Compound  Space group  System  Theory  Remark  Hole effective mass m$_h$* harmonically averaged over directions [m_0]
willemite-II Si$_3$N$_4$  -  +3% (001) biaxial strain  r²SCAN+rVV10  doubtful  1.355
CaLa2HfO6  P21/c  -  GGA-PBE  doubtful  2.696